DFT results

intermetallic V6CrIr (I4/mmm, no. 139) by r2SCAN → maximum on-site magnetic moment 0.89 Bohr magnetons, magnetization 0.00 T, abs(P(E_F)) 0.00 %, energy advantage of parallel spin alignment over the best alternative arrangement -4 meV per magnetic atom
intermetallic Fe5Ni4 (I4/mmm, no. 139) by r2SCAN → maximum on-site magnetic moment 3.00 Bohr magnetons, magnetization 1.95 T, abs(P(E_F)) 32 %, energy advantage of parallel spin alignment over the best alternative arrangement 103 meV per magnetic atom
B1 La23 O48 Sr1 V7 (Pm, no. 6) by HSE06 (remark: the magnetic order is undecided) → maximum on-site magnetic moment 1.44 Bohr magnetons, magnetization 0.12 T, energy advantage of parallel spin alignment over the best alternative arrangement 0.0 meV per magnetic atom
Ca2Y2Mn2O9 (P321) by HSE06 (remark: the magnetic order is undecided) → maximum on-site magnetic moment 2.49 Bohr magnetons, magnetization 0.00 T, energy advantage of parallel spin alignment over the best alternative arrangement -4 meV per magnetic atom
Eu1 Hf1 S24 Sc22 Te12 (Pmm2, no. 25) by r²SCANh (remark: the magnetic order is undecided) → maximum on-site magnetic moment 6.74 Bohr magnetons, magnetization 0.05 T
Ni5Mo7O26 (P2) by r²SCANh → maximum on-site magnetic moment 1.69 Bohr magnetons, magnetization 0.00 T, energy advantage of parallel spin alignment over the best alternative arrangement -9 meV per magnetic atom
As35 Ga17 In18 Mn1 Se1 (Pm, no. 6) by r²SCAN+rVV10 → maximum on-site magnetic moment 4.16 Bohr magnetons, energy advantage of parallel spin alignment over the best alternative arrangement -4 meV per magnetic atom
barium neodymium cadmium hydride Ba2Nd2Cd2H (I-4, no. 82) by r²SCAN+rVV10 (remark: 4f moments left out; the magnetic order is undecided) → maximum on-site magnetic moment 0.06 Bohr magnetons, magnetization 0.06 T, abs(P(E_F)) 21 %
intermetallic FeCo2Ni (P4/mmm, no. 123) by r2SCAN → maximum on-site magnetic moment 2.98 Bohr magnetons, magnetization 1.88 T, abs(P(E_F)) 64 %, energy advantage of parallel spin alignment over the best alternative arrangement 163 meV per magnetic atom
intermetallic MnRu2Ga3 (P4/mmm, no. 123) by r2SCAN → maximum on-site magnetic moment 3.60 Bohr magnetons, magnetization 0.00 T, abs(P(E_F)) 0.00 %, energy advantage of parallel spin alignment over the best alternative arrangement -108 meV per magnetic atom
lanthanum rhodium bismuth selenide La6RhBi3Se2 (C2/m, no. 12) by r2SCAN (remark: the magnetic order is undecided) → maximum on-site magnetic moment 0.10 Bohr magnetons, magnetization 0.05 T, abs(P(E_F)) 25 %
titanium vanadium germanide TiVGe (P4/nmm, no. 129) by r2SCAN (remark: the magnetic order is undecided) → maximum on-site magnetic moment 0.46 Bohr magnetons, magnetization 0.00 T, abs(P(E_F)) 0.00 %, energy advantage of parallel spin alignment over the best alternative arrangement -3 meV per magnetic atom